DFT results

r2SCAN ΔSCF on r2SCAN+rVV10 geometries gives a Hf atom (in C12H33HfN4; bonded to 4 N, and to O of the surface) of reacted Hf(NEtMe)4 (turned into C12H33HfN4 (with H from the slab, on O)) on Si(100)-(2×1) slab with one OH at the same end of every dimer in a row and one H at the opposite end (adsorbed at an areal density of 0.42/nm²) (remark: not checked against measurements; other products may be lower; less sure for a transition metal in a compound) an initial-state part of the Hf 4f7/2 shift (relative to Hf bonded to 4 N in gaseous Hf(NEtMe)4) of 0.92 eV. r2SCAN ΔSCF on r2SCAN+rVV10 geometries predicts that a Hf atom (in Cl3HHfLaO2; bonded to O and 3 Cl, and to O of the surface) of the adsorbed product of the step La-O-H* + HfCl4 → La-O-HfCl3* + HCl (earlier: LaCp3 binds at O-H and loses Cp as CpH, then H2O replaces the grafted group's Cp with OH, releasing CpH (twice)) on α-cristobalite SiO₂(101) slab with single (Q3) silanols at a coverage of 4.9 nm⁻² (adsorbed at an areal density of 0.61/nm²) (remark: not checked against measurements; the product may have lower forms; less sure for a transition metal in a compound) has a Hf 4f7/2 CLS in the initial-state approximation, relative to Hf bonded to 4 Cl in an isolated HfCl₄ molecule of -1.23 eV. r2SCAN ΔSCF on r2SCAN+rVV10 geometries predicts that a Hf atom (in Cl3Hf; bonded to 3 Cl, and to 2 N of the surface) of the adsorbed product of the step N-H* + HfCl4 → N-HfCl3* + HCl on β-Si3N4(10-10) with 4.5 NH2 and 4.5 NH per nm² (coverage 0.76 per nm²) (remark: not checked against measurements; the product may have lower forms; less sure for a transition metal in a compound) has a Hf 4f7/2 CLS in the initial-state approximation, relative to Hf bonded to 4 Cl in an isolated HfCl₄ molecule of -1.92 eV. r2SCAN ΔSCF on r2SCAN+rVV10 geometries gives a Hf atom (in C6H16HfN2; bonded to 2 N, and to 3 O of the surface) of the adsorbed product of the step O-H* + O-Hf(NEtMe)3* → (O)2Hf(NEtMe)2* + HNEtMe (earlier: Hf(NEtMe)4 binds at O-H and loses NEtMe as HNEtMe) on hydroxylated hexagonal La₂O₃(0001) (10.0 OH/nm²) (adsorbed at an areal density of 0.83/nm²) (remark: not checked against measurements; one of several forms of this termination; the surface is metastable, as it has a lower form; the product may have lower forms; less sure for a transition metal in a compound) an initial-state part of the Hf 4f7/2 shift (relative to Hf bonded to 4 N in gaseous Hf(NEtMe)4) of -1.01 eV. r2SCAN ΔSCF on r2SCAN+rVV10 geometries gives a surface Hf atom (bonded to 6 O and H; 1.7 Å below the adsorbate-free surface's top heavy atom) beside reacted Ta(NMe2)5 (turned into C10H31N5Ta (with H from the slab, on Hf and O)) on hydroxylated m-HfO₂(1̄11) slab with 2.3 singly coordinated and 2.3 bridge-bonded OH groups per nm² of surface (adsorbed at an areal density of 0.76/nm²) (remark: its lab check passed, but had no case like this; other products may be lower; less sure for a transition metal in a compound) a ΔBE_initial(Hf 4f7/2) vs. substrate peak of 0.22 eV. r2SCAN ΔSCF on r2SCAN+rVV10 geometries predicts that a Hf atom (bonded to H and 4 Br) of intact adsorbed HfBr4 on Si₀.₅Ge₀.₅(100)(2×1) surface with one hydrogen atom bonded to each end of every dimer (adsorbed at an areal density of 0.82/nm²) (remark: not checked against measurements; one random arrangement of the alloy; less sure for a transition metal in a compound) has a Hf 4f7/2 CLS in the initial-state approximation, relative to Hf bonded to 4 Br in an isolated HfBr₄ molecule of -0.36 eV.